First-principles data

[r2SCAN+rVV10 with HSE06 band edges] alpha-As2Te3, Gd_{As} defect, Wyckoff position 4i, 3-fold coordinated by Te at 2.67 Å on average, Δμi = 0 for all elements (elemental references) (remark: a lower state may be missing; the guest's 4f shell is frozen; not checked against measurements): formation energy with the Fermi level at midgap = -3.63 eV, equilibrium charge state for a mid-gap Fermi level = 0.00 e
[DFT (r2SCAN)] hafnon (HfSiO4), F_{O}–Va_{O} pair, charge +3, atom: O with 2 Si at 1.70 to 1.72 Å and 2 Hf at 2.35 to 2.52 Å, 1.7 Å from the defect: ground-state q_Bader(O) = -1.60 e, O Bader charge variation ΔQ with respect to the perfect lattice = -0.12 e